Calculated properties

An O atom (bonded to 1 In, 1 Ga and 1 Zn at 1.91 to 2.05 Å) in a-InGaZnO4 (cooling rate 270 K/ps) (pristine, quenched model 8) was studied in LAK on r²SCAN geometries (remark: such values missed their lab check; a learned potential made the glass), where its nuclear quadrupole coupling constant C_Q of ¹⁷O equals 4.64 MHz.